First-principles data

orthorhombic CsCaBr2I [Pmma]; MACE-MPA-0 (machine-learned potential); heat of formation: -2.02 eV per atom